Relaxed structures from a DFT study of Ge on C's site at the 30° Shockley partial in C (Fd-3m)

They can include metastable forms and reference structures, such as a clean host or a free molecule. Learned potentials proposed many of the starting structures, and made any amorphous part.

The defect in the dipole's cell (C575Ge), relaxed in r2SCAN:
576
Lattice="13.4648 -12.3769 0.6472 12.7765 12.3769 -0.4994 0 0 10.0687" pbc="T T T"
C 7.862 4.344 -0.155
C 7.862 5.899 -0.169
C 10.814 3.85 -0.056
C 16.619 4.387 -0.076
C 12.258 5.908 -0.052
C 16.61 5.916 -0.086
C 9.333 6.424 -0.106
C 18.055 6.434 -0.129
C 9.347 7.979 -0.087
C 9.403 1.779 -0.024
C 13.773 1.802 0.011
C 10.848 2.308 -0.017
C 15.208 2.324 -0.012
C 15.179 3.863 -0.044
C 12.268 4.367 -0.044
C 13.712 6.422 -0.048
C 13.722 7.961 -0.033
C 10.826 8.485 -0.036
C 15.172 8.471 -0.043
C 10.882 10.031 0.022
C 15.197 10.01 -0.006
C 12.344 10.545 0.042
C 8.116 -0.294 0.133
C 12.395 -0.261 0.084
C 9.508 0.235 0.075
C 8.141 -1.855 0.205
C 16.805 -1.787 0.182
C 18.377 -4.366 0.309
C 6.736 -3.942 0.311
C 6.735 -2.456 0.302
C 5.281 -4.428 0.374
C 19.851 -3.838 0.377
C 19.836 -2.243 0.388
C 3.853 -1.86 0.469
C 21.389 -1.759 0.611
C 3.886 -0.283 0.561
C 2.506 0.25 0.625
C 2.629 1.814 0.743
C 25.886 -0.262 0.768
C 24.469 0.271 0.805
C 4.13 2.314 0.804
C 21.51 -0.209 0.872
C 4.16 3.86 0.864
C 21.669 2.395 0.995
C 21.682 3.916 1.009
C 5.644 4.354 0.978
C 7.123 6.439 1.045
C 20.23 1.91 1.115
C 8.609 3.835 1.141
C 18.787 4.416 1.11
C 18.782 5.934 1.106
C 6.026 -0.438 1.201
C 7.183 1.741 1.155
C 15.944 1.817 1.249
C 8.64 2.29 1.188
C 17.37 2.354 1.205
C 13.003 3.855 1.224
C 17.348 3.886 1.172
C 10.072 4.362 1.18
C 14.448 4.372 1.214
C 10.065 5.911 1.17
C 14.438 5.909 1.205
C 11.529 6.423 1.202
C 15.885 6.424 1.185
C 11.543 7.967 1.221
C 15.891 7.955 1.195
C 13.006 8.479 1.237
C 14.57 -0.254 1.333
C 18.887 -0.196 1.32
C 11.655 0.251 1.332
C 16 0.273 1.306
C 11.592 1.794 1.266
C 13.034 2.314 1.257
C 13.045 10.023 1.282
C 14.499 10.537 1.282
C 11.753 -10.538 1.387
C 13.209 -10.026 1.388
C 13.24 -8.484 1.43
C 14.702 -7.975 1.447
C 13.23 -3.859 1.441
C 13.191 -2.317 1.409
C 10.285 -1.816 1.417
C 14.628 -1.799 1.401
C 10.226 -0.273 1.359
C 7.347 0.2 1.351
C 10.351 -7.956 1.471
C 10.353 -6.425 1.48
C 14.711 -6.431 1.465
C 11.8 -5.912 1.46
C 16.174 -5.921 1.496
C 11.786 -4.375 1.451
C 16.163 -4.372 1.485
C 8.886 -3.882 1.495
C 17.626 -3.851 1.526
C 8.86 -2.346 1.463
C 17.588 -2.301 1.483
C 6.01 -1.91 1.55
C 19.056 -1.751 1.535
C 20.213 0.438 1.464
C 19.118 -6.456 1.62
C 7.456 -5.934 1.559
C 7.45 -4.416 1.555
C 20.596 -4.368 1.685
C 4.559 -3.916 1.657
C 4.574 -2.393 1.672
C 22.08 -3.868 1.801
C 4.738 0.212 1.794
C 22.116 -2.319 1.864
C 23.622 -1.818 1.927
C 1.787 -0.271 1.866
C 0.369 0.26 1.903
C 23.743 -0.252 2.043
C 22.359 0.281 2.105
C 4.865 1.763 2.059
C 22.391 1.859 2.198
C 6.386 2.244 2.303
C 6.385 3.819 2.286
C 20.959 4.428 2.292
C 7.857 5.915 2.34
C 19.503 2.455 2.362
C 19.502 3.941 2.354
C 7.86 4.349 2.357
C 16.62 4.389 2.441
C 16.611 5.918 2.431
C 9.329 6.429 2.409
C 18.057 6.434 2.389
C 9.341 7.984 2.429
C 18.117 0.296 2.531
C 9.394 1.777 2.496
C 13.775 1.802 2.527
C 18.092 1.858 2.459
C 10.845 2.306 2.501
C 15.21 2.325 2.504
C 10.813 3.849 2.461
C 15.18 3.864 2.472
C 12.267 4.366 2.473
C 12.258 5.908 2.464
C 13.713 6.422 2.468
C 13.725 7.962 2.483
C 10.818 8.488 2.479
C 15.178 8.474 2.473
C 10.858 10.033 2.531
C 15.211 10.015 2.509
C 13.915 -10.55 2.632
C 12.4 -0.261 2.599
C 16.723 -0.238 2.587
C 9.468 0.237 2.606
C 13.831 0.259 2.579
C 12.332 10.547 2.555
C 11.05 -10.012 2.673
C 15.387 -10.036 2.656
C 11.071 -8.473 2.709
C 15.423 -8.493 2.706
C 12.521 -7.965 2.699
C 12.527 -6.426 2.714
C 13.98 -5.915 2.718
C 9.616 -4.387 2.742
C 13.967 -4.373 2.708
C 11.054 -3.865 2.709
C 15.419 -3.858 2.72
C 11.021 -2.326 2.677
C 15.378 -2.314 2.68
C 8.119 -1.836 2.727
C 12.453 -1.805 2.653
C 16.825 -1.787 2.687
C 8.024 -0.303 2.661
C 16.898 -7.991 2.755
C 8.183 -6.435 2.794
C 16.91 -6.438 2.773
C 9.627 -5.917 2.752
C 18.381 -5.928 2.839
C 18.378 -4.364 2.822
C 6.717 -3.899 2.833
C 6.702 -2.354 2.824
C 5.278 -4.419 2.892
C 19.855 -3.835 2.89
C 19.854 -2.262 2.862
C 3.889 -1.86 2.983
C 21.4 -1.777 3.111
C 3.992 -0.303 3.065
C 2.553 0.245 3.124
C 20.269 0.434 3.173
C 25.871 -0.262 3.293
C 21.583 -0.221 3.322
C 24.451 0.27 3.329
C 2.641 1.809 3.253
C 4.135 2.307 3.316
C 4.163 3.857 3.377
C 20.256 1.906 3.538
C 21.678 2.399 3.491
C 21.686 3.918 3.52
C 5.645 4.352 3.492
C 18.787 4.416 3.636
C 18.782 5.934 3.631
C 7.122 6.439 3.56
C 7.161 1.733 3.681
C 8.633 2.283 3.705
C 17.369 2.354 3.72
C 8.606 3.831 3.654
C 13.003 3.855 3.741
C 17.348 3.886 3.69
C 10.071 4.36 3.695
C 14.448 4.372 3.731
C 10.065 5.909 3.685
C 14.438 5.909 3.722
C 11.529 6.422 3.716
C 15.884 6.423 3.703
C 11.543 7.967 3.734
C 15.889 7.953 3.714
C 18.962 -0.196 3.755
C 11.659 0.251 3.841
C 15.993 0.271 3.827
C 11.594 1.794 3.781
C 15.942 1.817 3.767
C 13.035 2.314 3.774
C 13.007 8.479 3.751
C 13.047 10.022 3.791
C 14.502 10.537 3.792
C 11.747 -10.54 3.907
C 13.206 -10.026 3.907
C 13.238 -8.484 3.948
C 13.191 -2.318 3.922
C 10.287 -1.816 3.929
C 14.627 -1.8 3.913
C 10.233 -0.272 3.867
C 14.566 -0.254 3.854
C 7.27 0.199 3.935
C 10.352 -7.955 3.986
C 14.701 -7.974 3.964
C 10.354 -6.425 3.997
C 14.711 -6.43 3.982
C 11.8 -5.912 3.977
C 16.175 -5.92 4.012
C 11.786 -4.375 3.968
C 16.164 -4.37 4
C 8.886 -3.882 4.007
C 13.23 -3.859 3.957
C 17.629 -3.847 4.036
C 8.862 -2.346 3.975
C 17.593 -2.294 3.982
C 19.075 -1.742 3.989
C 19.117 -6.457 4.134
C 7.456 -5.934 4.069
C 7.451 -4.416 4.063
C 20.593 -4.366 4.202
C 4.554 -3.919 4.18
C 4.564 -2.401 4.208
C 5.984 -1.907 4.161
C 22.076 -3.866 4.324
C 22.111 -2.313 4.384
C 23.61 -1.814 4.445
C 1.798 -0.272 4.37
C 4.659 0.217 4.377
C 0.379 0.259 4.406
C 5.971 -0.435 4.524
C 23.695 -0.248 4.576
C 22.254 0.301 4.634
C 4.843 1.771 4.587
C 22.356 1.858 4.716
C 6.378 2.254 4.823
C 6.382 3.819 4.802
C 20.961 4.419 4.807
C 7.864 5.895 4.849
C 19.535 2.354 4.874
C 19.522 3.898 4.866
C 7.862 4.342 4.868
C 16.61 5.916 4.948
C 9.333 6.424 4.923
C 18.055 6.433 4.906
C 9.347 7.98 4.944
C 18.195 0.329 5.018
C 9.403 1.779 5.01
C 13.773 1.802 5.044
C 18.109 1.848 4.961
C 10.848 2.308 5.017
C 15.208 2.324 5.021
C 10.814 3.85 4.977
C 15.179 3.863 4.989
C 12.268 4.367 4.99
C 16.619 4.386 4.957
C 12.258 5.908 4.981
C 13.712 6.422 4.985
C 13.722 7.961 5
C 10.826 8.486 4.992
C 15.172 8.471 4.991
C 10.88 10.031 5.036
C 15.197 10.01 5.027
C 13.919 -10.55 5.145
C 12.395 -0.261 5.118
C 16.753 -0.235 5.083
C 9.508 0.235 5.11
C 13.826 0.258 5.097
C 12.344 10.546 5.062
C 11.037 -10.017 5.191
C 15.389 -10.038 5.17
C 11.065 -8.476 5.226
C 15.424 -8.495 5.22
C 12.519 -7.967 5.216
C 12.526 -6.427 5.231
C 13.98 -5.915 5.234
C 13.967 -4.373 5.225
C 11.053 -3.864 5.227
C 15.419 -3.857 5.234
C 11.02 -2.325 5.194
C 15.371 -2.311 5.185
C 8.141 -1.855 5.24
C 12.454 -1.805 5.17
C 16.807 -1.785 5.184
C 8.116 -0.294 5.167
C 16.898 -7.994 5.27
C 8.181 -6.434 5.311
C 16.909 -6.441 5.288
C 9.626 -5.917 5.269
C 9.614 -4.385 5.259
C 18.374 -4.366 5.336
C 6.736 -3.942 5.346
C 6.735 -2.456 5.337
C 19.821 -2.236 5.332
C 18.38 -5.932 5.354
C 5.281 -4.428 5.408
C 19.843 -3.837 5.403
C 3.853 -1.861 5.503
C 21.387 -1.76 5.638
C 3.886 -0.283 5.595
C 2.505 0.249 5.658
C 25.885 -0.262 5.796
C 24.467 0.271 5.833
C 2.628 1.813 5.776
C 4.128 2.312 5.838
C 21.507 -0.211 5.906
C 4.159 3.856 5.897
C 21.668 2.395 6.025
C 21.682 3.916 6.041
C 5.642 4.348 6.009
C 20.231 1.908 6.15
C 18.787 4.414 6.144
C 18.782 5.932 6.14
C 7.135 6.408 6.059
C 6.026 -0.438 6.236
C 7.183 1.741 6.189
C 8.64 2.29 6.221
C 17.372 2.348 6.233
C 8.61 3.835 6.172
C 17.35 3.882 6.204
C 10.072 4.361 6.213
C 14.449 4.372 6.248
C 10.066 5.909 6.203
C 14.438 5.909 6.239
C 11.53 6.423 6.234
C 15.885 6.424 6.219
C 15.891 7.955 6.229
C 18.858 -0.164 6.302
C 16.001 0.273 6.336
C 11.593 1.794 6.3
C 15.945 1.816 6.28
C 13.035 2.314 6.292
C 13.003 3.854 6.258
C 11.544 7.968 6.253
C 13.006 8.479 6.27
C 13.044 10.023 6.312
C 14.498 10.537 6.314
C 11.753 -10.538 6.418
C 13.208 -10.027 6.42
C 13.195 -2.317 6.44
C 14.635 -1.798 6.429
C 18.938 -1.667 6.378
C 10.226 -0.273 6.394
C 14.572 -0.254 6.364
C 7.347 0.2 6.385
C 11.656 0.251 6.367
C 13.239 -8.484 6.463
C 10.351 -7.957 6.504
C 14.701 -7.976 6.48
C 10.353 -6.425 6.514
C 14.71 -6.432 6.498
C 11.8 -5.912 6.494
C 16.173 -5.924 6.529
C 11.787 -4.375 6.485
C 16.164 -4.372 6.517
C 8.886 -3.882 6.53
C 13.232 -3.859 6.474
C 8.86 -2.346 6.498
C 17.551 -2.285 6.47
C 10.286 -1.816 6.451
C 20.209 0.432 6.489
C 19.115 -6.468 6.649
C 7.456 -5.935 6.594
C 7.45 -4.416 6.59
C 17.626 -3.852 6.551
C 6.01 -1.91 6.584
C 20.608 -4.43 6.709
C 4.558 -3.916 6.691
C 4.574 -2.394 6.706
C 22.095 -3.879 6.841
C 4.738 0.211 6.828
C 22.18 -2.312 6.896
C 23.653 -1.82 6.94
C 1.786 -0.272 6.899
C 0.368 0.259 6.935
C 23.752 -0.248 7.071
C 22.373 0.303 7.135
C 4.864 1.762 7.093
C 22.396 1.868 7.226
C 6.386 2.243 7.338
C 6.385 3.816 7.321
C 20.959 4.427 7.326
C 19.503 2.452 7.398
C 19.502 3.939 7.388
C 7.862 4.344 7.392
C 7.864 5.901 7.377
C 9.333 6.424 7.445
C 18.057 6.433 7.423
C 9.394 1.778 7.53
C 18.092 1.857 7.495
C 10.845 2.306 7.535
C 15.211 2.323 7.538
C 10.813 3.849 7.495
C 15.181 3.862 7.506
C 12.267 4.367 7.507
C 16.622 4.385 7.475
C 12.258 5.908 7.499
C 16.612 5.916 7.465
C 13.713 6.422 7.502
C 9.351 7.978 7.466
C 13.724 7.963 7.518
C 10.826 8.486 7.514
C 15.177 8.474 7.508
C 15.209 10.015 7.543
C 12.402 -0.261 7.634
C 16.72 -0.234 7.621
C 9.468 0.237 7.64
C 13.834 0.259 7.614
C 18.111 0.301 7.563
C 13.776 1.802 7.561
C 10.873 10.032 7.567
C 12.337 10.546 7.59
C 13.913 -10.551 7.665
C 11.053 -10.008 7.705
C 15.385 -10.039 7.69
C 11.072 -8.471 7.742
C 15.421 -8.498 7.74
C 12.522 -7.964 7.733
C 12.528 -6.425 7.748
C 13.969 -4.372 7.743
C 11.056 -3.865 7.743
C 11.023 -2.325 7.711
C 15.381 -2.312 7.715
C 12.457 -1.805 7.687
C 16.822 -1.779 7.717
C 8.024 -0.303 7.695
C 16.892 -8 7.789
C 16.901 -6.455 7.807
C 8.183 -6.435 7.828
C 9.628 -5.917 7.786
C 13.982 -5.914 7.752
C 9.617 -4.387 7.776
C 15.423 -3.857 7.755
Ge 19.9 -2.235 7.841
C 8.119 -1.836 7.761
C 18.361 -5.957 7.873
C 5.278 -4.42 7.926
C 18.367 -4.414 7.861
C 19.861 -4.042 7.934
C 6.717 -3.899 7.867
C 6.702 -2.354 7.858
C 3.888 -1.86 8.017
C 3.991 -0.303 8.099
C 21.612 -1.706 8.198
C 2.552 0.244 8.158
C 20.278 0.426 8.221
C 25.875 -0.262 8.327
C 2.64 1.808 8.288
C 21.638 -0.183 8.369
C 24.457 0.27 8.364
C 4.134 2.305 8.351
C 4.162 3.853 8.412
C 21.68 2.401 8.527
C 5.644 4.347 8.529
C 20.256 1.903 8.575
C 21.687 3.919 8.555
C 7.133 6.413 8.615
C 7.161 1.734 8.716
C 8.633 2.284 8.741
C 8.606 3.832 8.693
C 17.348 3.883 8.727
C 10.071 4.359 8.732
C 18.787 4.415 8.671
C 10.065 5.908 8.722
C 18.782 5.933 8.665
C 15.884 6.423 8.737
C 15.889 7.953 8.748
C 18.938 -0.177 8.833
C 11.594 1.794 8.815
C 15.943 1.816 8.805
C 13.036 2.314 8.808
C 17.37 2.349 8.76
C 13.003 3.854 8.775
C 14.449 4.372 8.765
C 14.438 5.908 8.756
C 11.53 6.422 8.752
C 11.545 7.967 8.772
C 13.007 8.479 8.787
C 13.046 10.022 8.83
C 14.501 10.537 8.829
C 11.749 -10.538 8.941
C 13.206 -10.026 8.941
C 10.233 -0.272 8.901
C 14.569 -0.254 8.891
C 11.66 0.251 8.876
C 15.995 0.272 8.866
C 13.239 -8.483 8.982
C 10.353 -7.954 9.021
C 14.7 -7.975 8.999
C 10.355 -6.424 9.031
C 14.71 -6.431 9.017
C 11.801 -5.912 9.012
C 16.173 -5.923 9.048
C 11.787 -4.375 9.002
C 16.165 -4.372 9.038
C 8.887 -3.883 9.041
C 13.232 -3.859 8.992
C 8.862 -2.346 9.009
C 13.195 -2.317 8.959
C 10.288 -1.816 8.963
C 14.633 -1.798 8.952
C 7.27 0.199 8.97
C 7.456 -5.935 9.103
C 7.451 -4.417 9.097
C 17.63 -3.854 9.08
C 17.567 -2.287 9.057
C 19.116 -6.469 9.175
C 4.554 -3.92 9.214
C 4.564 -2.401 9.243
C 5.984 -1.907 9.195
C 18.961 -1.679 9.215
C 20.602 -4.415 9.252
C 22.09 -3.872 9.359
C 22.172 -2.304 9.447
C 1.798 -0.272 9.406
C 4.659 0.217 9.412
C 0.379 0.259 9.443
C 23.642 -1.817 9.507
C 5.97 -0.435 9.559
C 23.71 -0.244 9.619
C 4.843 1.771 9.623
C 22.275 0.32 9.677
C 22.364 1.867 9.756
C 6.382 3.819 9.841
C 20.962 4.419 9.842
C 6.378 2.254 9.859
C 19.534 2.356 9.913
C 19.522 3.898 9.901
C 18.108 1.85 10.016
C 16.754 -0.236 10.132
C 13.826 0.258 10.133
C 18.194 0.33 10.087
C 13.918 -10.55 10.18
C 11.04 -10.012 10.227
C 15.389 -10.038 10.205
C 11.02 -2.325 10.228
C 15.371 -2.311 10.241
C 12.454 -1.805 10.206
C 11.068 -8.474 10.261
C 15.424 -8.495 10.256
C 12.52 -7.966 10.251
C 16.899 -7.994 10.305
C 8.181 -6.434 10.346
C 12.527 -6.426 10.266
C 16.909 -6.441 10.325
C 9.626 -5.917 10.303
C 13.98 -5.915 10.27
C 9.614 -4.385 10.293
C 13.968 -4.373 10.261
C 11.053 -3.864 10.261
C 15.42 -3.857 10.274
C 18.381 -5.932 10.393
